Compound  System  Method  Remark  Transition-state level, with the zero of energy at the separated reactants [eV]  E_a from the adsorbed state [eV]  Transition-state energy difference between the inhibited and uninhibited surfaces (inhibited − uninhibited, each at its best site) [eV]
a-HfO₂ with a surface OH coverage of 6.7 per nm²  reaction O-H* + HfCpCl3 → O-Hf(C5H5)Cl2* + HCl (HfCpCl3 = trichloro(cyclopentadienyl)hafnium) at a full inhibitor layer of acetic acid (bound by AcOH + OH* → C2H3O2* + H2O; 6.7 per nm²), less one molecule per cell,, 1.19 nm² cell  HSE06-D3(BJ)//r²SCAN+rVV10  not checked against measurements; a surface atom is drawn up, over an unknown barrier; from a constrained structure, not a true saddle; one patch of a glass that a learned potential made  1.17  2.45  2.58